First-principles data

MgCdSTe in R3m, (11-20) surface, 4.3 Å film by HSE -> specific surface energy 0.24 J/m2
CsCl-type ScIr, (110) facet, 9.0 Å film by GGA-PBEsol -> specific surface energy 2.02 J/m2
Ag1 As2 in P21/c, (001) facet, 3.9 Å film by HSE (remark: doubtful: it includes the strain energy of another functional's geometry) -> specific surface energy 0.60 J/m2
Ga1 Sb2 Y6 in P-62m, (10-10) facet, 14.1 Å film by GGA-PBEsol -> specific surface energy 0.99 J/m2